* Ir(111) surface with a 1/4 ML (2×2) oxygen overlayer in fcc hollow sites, surface Ir atom (bonded to 9 Ir, and to Cl of the adsorbate; 1.2 Å below the adsorbate-free surface's top heavy atom) beside reacted SiMe3Cl (split into C3H9Si (on O) and Cl (on Ir)), at a coverage of 0.98/nm²: PBEsol ΔSCF on r2SCAN+rVV10 geometries (remark: its lab check passed, but had no case like this; other products may be lower) core-level Ir 4f7/2 binding energy (from the Fermi level, calibrated to one measured line) 60.58 eV, core-level Ir 4f7/2 binding-energy shift (relative to the substrate's own line) -0.22 eV